First-principles data

[DFT-PBEsol] S-doped wurtzite ZnO (8.33% anion substitution), Zn₄₈O₄₄S₄ supercell, zero stress (remark: the same calculation in r2SCAN+rVV10 missed its lab check): optical permittivity perpendicular to c = 5.32, optical permittivity along c = 5.48